{"compound": "Fe3Co2Ni", "space_group": "P4/mmm", "system": "+1.5% biaxial strain in the (001) plane", "method": "DFT (PBE)", "net magnetic moment [μB/atom]": 2.1}
{"compound": "CdNi2GeO5", "space_group": "P4/nmm", "method": "PBE+U", "net magnetic moment [μB/atom]": 0.0}
{"compound": "Fe4CoPt2Ni", "space_group": "R3m", "method": "DFT (r2SCAN)", "net magnetic moment [μB/atom]": 1.9}
{"compound": "iron", "space_group": "I4/mmm", "system": "+0.8% uniaxial strain along [100]", "method": "DFT (PBE)", "net magnetic moment [μB/atom]": 0.0, "expt.": "Fe (bct, I4/mmm): saturation moment per atom = 2.2 μB (40 K, 0.8 nm film on MgO(001), Au capped, polarised neutron reflection)"}
{"compound": "Co3Pt2Cu3", "space_group": "P4mm", "system": "+3.6% shear strain between [001] and [110]", "method": "DFT (PBEsol)", "net magnetic moment [μB/atom]": 0.7}
{"compound": "NiAs-type chromium arsenide", "method": "rSCAN", "net magnetic moment [μB/atom]": 1.4, "expt.": "CrAs (zincblende, F-43m): saturation moment per atom = 1.5 μB (film, 300 K, epitaxial on GaAs(001), field in plane, SQUID magnetometry)"}
{"compound": "AgHgVF6", "space_group": "P-31c", "method": "DFT (r2SCAN)", "net magnetic moment [μB/atom]": 0.2}
{"compound": "AgCuCoSn", "space_group": "R3m", "method": "AM05", "net magnetic moment [μB/atom]": 0.3}